PET-OMat-S (machine-learned potential) gives AlAsGa₂N₄ (space group #111) a volume of 12.5 A^3/atom.